* H|Si1Ge1|CN at +1% strain with 24.5×10¹² holes per cm²: DFT (r2SCAN) Stark shift of the gap -48 meV